Simulation summary

Q: What does GAM give for the (100) face of H₂V₂O₅ (space group #12) (film thickness 11.9 Å)?
A: The density of states within about 0.2 eV of the Fermi level is 0.436 states/eV per atom, the spin polarisation near the Fermi level is 100 % and the largest spin moment on one atom is 1.430 μB.

Q: What does HSE06 give for the (110) surface of CrCo2Ge (space group Fm-3m) (4.0 Å film)?
A: The density of states within about 0.2 eV of the Fermi level is 0.221 states/eV per atom, the spin polarisation near the Fermi level is 25.20 % and the largest spin moment on one atom is 3.128 μB.

Q: What does HSE06 give for the (112̄0) face of ordered ScTe₀.₅Se₀.₅ (space group #187) (film thickness 3.9 Å)?
A: The density of states within about 0.2 eV of the Fermi level is 0.619 states/eV per atom.

Task: estimate the LDA result for the (110) face of Pt₅Cu (space group #123) (film thickness 5.8 Å) (remark: doubtful).
Answer: density of states within about 0.2 eV of the Fermi level 1.636 states/eV per atom

Task: estimate the r²SCAN+SOC result for the (0001) face of Mg₂PdAl (space group #194) (film thickness 8.6 Å).
Answer: density of states within about 0.2 eV of the Fermi level 0.294 states/eV per atom

Q: What does mTASK give for the (101̄0) face of Mg₃Y₃IrZn₂ (space group #189) (film thickness 18.5 Å)?
A: The density of states within about 0.2 eV of the Fermi level is 0.852 states/eV per atom.

Task: estimate the v2-sregTM result for CaFePN (space group #129).
Answer: density of states within about 0.2 eV of the Fermi level 0.290 states/eV per atom

Task: estimate the r2SCAN result for the (112̄0) face of FeCo₄Ni₃ (space group #160) (film thickness 3.7 Å) (remark: doubtful).
Answer: density of states within about 0.2 eV of the Fermi level 0.835 states/eV per atom and spin polarisation near the Fermi level -78.42 %

Task: estimate the r2SCAN result for the (100) face of YbRu₂Si₂ (space group #139) (film thickness 6.2 Å) (remark: doubtful).
Answer: density of states within about 0.2 eV of the Fermi level 1.963 states/eV per atom

Q: What does HSE06 give for the (100) face of Co₂Pt₂Ni₃ (space group #12) (film thickness 4.0 Å)?
A: The density of states within about 0.2 eV of the Fermi level is 0.274 states/eV per atom and the spin polarisation near the Fermi level is -23.05 %.

Q: What does HSE06 give for a (110) film of LaCoPdP2 (about 8 Å thick ({100} on the underlying tetragonal axes), with Ru for the outermost Co)?
A: The density of states within about 0.2 eV of the Fermi level is 0.475 states/eV per atom.

Q: What does r²SCAN+SOC give for the (010) surface of CaPtSi (space group Pnma) (8.7 Å film)?
A: The density of states within about 0.2 eV of the Fermi level is 0.421 states/eV per atom.

Task: estimate the PBEsol result for the (010) face of PtNi₄CuAl₄ (space group #38) (film thickness 3.8 Å).
Answer: density of states within about 0.2 eV of the Fermi level 0.664 states/eV per atom

Task: estimate the MS1 result for the (001) face of Ba₅As₂ (space group #15) (film thickness 12.9 Å).
Answer: density of states within about 0.2 eV of the Fermi level 0.737 states/eV per atom

Task: estimate the r2SCAN result for the (010) face of Pd₃Te₂ (space group #72) (film thickness 5.5 Å).
Answer: density of states within about 0.2 eV of the Fermi level 0.715 states/eV per atom

Q: What does HSE06 give for the (001) surface of CeO (space group Fm-3m) (7.4 Å film)?
A: The density of states within about 0.2 eV of the Fermi level is 0.750 states/eV per atom.

Q: What does SCAN+rVV10 give for the (101̄0) face of ZrPdAg (space group #194) (film thickness 12.3 Å)?
A: The density of states within about 0.2 eV of the Fermi level is 0.713 states/eV per atom.

Q: What does HSEsol+SOC give for the (100) surface of Au2AgIn (space group I-4m2) (4.1 Å film) (remark: doubtful)?
A: The density of states within about 0.2 eV of the Fermi level is 0.198 states/eV per atom.

Q: What does r2SCAN give for the (100) face of MoSi2-type Au₂Al (space group #139) (film thickness 10.0 Å)?
A: The density of states within about 0.2 eV of the Fermi level is 0.314 states/eV per atom.

Q: What does HSE06 give for the (101) face of ordered Zr₂Ge₀.₅Si₀.₅ (space group #124) (film thickness 6.2 Å)?
A: The density of states within about 0.2 eV of the Fermi level is 0.586 states/eV per atom.

Task: estimate the r²SCAN+SOC result for the (100) face of BaMg₂AgZn (space group #107) (film thickness 4.6 Å) (remark: doubtful).
Answer: density of states within about 0.2 eV of the Fermi level 0.574 states/eV per atom

Q: What does r2SCAN give for the (110) face of ScHfIrCo (space group #216) (film thickness 9.0 Å)?
A: The density of states within about 0.2 eV of the Fermi level is 0.550 states/eV per atom, the spin polarisation near the Fermi level is -6.91 % and the largest spin moment on one atom is 1.484 μB.

Task: estimate the r²SCAN+D3(BJ)-ATM result for the (010) face of Sr₆Zn₅Al (space group #65) (film thickness 16.2 Å).
Answer: density of states within about 0.2 eV of the Fermi level 0.796 states/eV per atom

Task: estimate the r2SCAN result for the (100) face of Fe₂Pd₃Ni (space group #12) (film thickness 3.9 Å).
Answer: density of states within about 0.2 eV of the Fermi level 0.494 states/eV per atom, spin polarisation near the Fermi level -45.47 % and largest spin moment on one atom 3.554 μB

Q: What does HSE12s give for the (110) face of HfNbTi₃C₅ (space group #107) (film thickness 4.4 Å)?
A: The density of states within about 0.2 eV of the Fermi level is 0.196 states/eV per atom.

Q: What does r2SCAN give for a slab model of the (110) surface of HfPt₂Au (t ≈ 12 Å, outermost Au atoms replaced with Pd)?
A: The density of states within about 0.2 eV of the Fermi level is 0.305 states/eV per atom.

Q: What does r²SCAN+rVV10 give for the (110) face of LiMgPtSb (space group #216) (film thickness 6.9 Å)?
A: The density of states within about 0.2 eV of the Fermi level is 0.235 states/eV per atom.

Q: What does r2SCAN give for the (100) surface of FePtPdNi (space group I-4m2) (7.6 Å film)?
A: The density of states within about 0.2 eV of the Fermi level is 0.832 states/eV per atom, the spin polarisation near the Fermi level is -65.58 % and the largest spin moment on one atom is 3.426 μB.

Q: What does vdW-DF3-opt2 give for the (112̄0) face of TaWMo₂C₄ (space group #156) (film thickness 7.3 Å)?
A: The density of states within about 0.2 eV of the Fermi level is 0.580 states/eV per atom.

Q: What does r2SCAN give for Ti3TaMn2 (space group P4/mmm)?
A: The density of states within about 0.2 eV of the Fermi level is 0.995 states/eV per atom.

Task: estimate the r2SCAN result for the (11-20) surface of BaSrF2 (space group R-3m) (8.8 Å film).
Answer: density of states within about 0.2 eV of the Fermi level 0.317 states/eV per atom

Task: estimate the PBEsol result for the (100) face of La₂Ir₂Ni (space group #71) (film thickness 4.3 Å).
Answer: density of states within about 0.2 eV of the Fermi level 0.937 states/eV per atom